First-principles data

| formula | space group | case | method | calculated direct band gap [eV] |
|---|---|---|---|---|
| SrSbPO6 | P312 | on the lattice of SrSbAsO6 | r2SCAN meta-GGA | 3.730 |
| Al2BP2As | P3m1 | +0.5% biaxial strain in the (0001) plane | HSE06 hybrid DFT | 2.016 |
| tetragonal NbTl2RbSe4 | I-42m | - | r2SCANh | 2.866 |
| CdMg4S4Se | R3m | - | HSE06 hybrid DFT | 2.640 |